Simulation summary

3C-SiC (F-43m), S on C's site, charge +2, no free-carrier scattering, 1e20 defects/cm³ by PBEsol (partly with r2SCAN force constants) + T-matrix and Boltzmann transport (remark: the same calculation in r2SCAN missed its lab check on dopants that give free carriers; the defect's scattering is probably a little low; may not be converged in the phonon mesh) -> phonon thermal conductivity at 200 K 479 W/mK, phonon thermal conductivity at 400 K 215 W/mK, phonon thermal conductivity at 600 K 143 W/mK
Br-covered Ir(111) (3.9 Br atoms per nm² on the terrace), etch step *IrBr2 + *Br → IrBr3(g) (the Ir is an adatom, and takes Br from the terrace), 1.02 nm² surface cell by transition-state theory on rev-vdW-DF2//r2SCAN+rVV10 (remark: not checked against measurements; a higher saddle may lie on the way; the products lie above the transition state; the saddle may be that of another motion) -> log10 of the rate constant for crossing the barrier (in s⁻¹) at 25 °C 10.0, log10 of the rate constant for crossing the barrier (in s⁻¹) at 250 °C 11.0, log10 of the rate constant for crossing the barrier (in s⁻¹) at 600 °C 11.5